Calculated properties

- Sn6Au3Pd (space group No. 156): r²SCAN formation energy per atom -0.17 eV per atom
- CoHfH7 (space group No. 216): r²SCAN formation energy per atom -0.04 eV per atom
- LiTlCaO3 (space group Imm2): r²SCAN formation energy per atom -1.90 eV per atom
- AgMoF6 (space group P42/mcm): r2SCAN+U formation energy per atom -2.31 eV per atom
- gamma-indium sesquiselenide: r2SCAN+rVV10 formation energy per atom -0.67 eV per atom [experimental value: In2Se3 (hexagonal): formation enthalpy -326.4 kJ/mol (298 K)]
- MnSbSe2Br (space group No. 62): r2SCAN+rVV10 formation energy per atom -0.71 eV per atom
- MoScCl6 (space group No. 10): r2SCAN+rVV10 formation energy per atom -1.89 eV per atom
- Be2WC2 (space group No. 164): r²SCAN formation energy per atom -0.06 eV per atom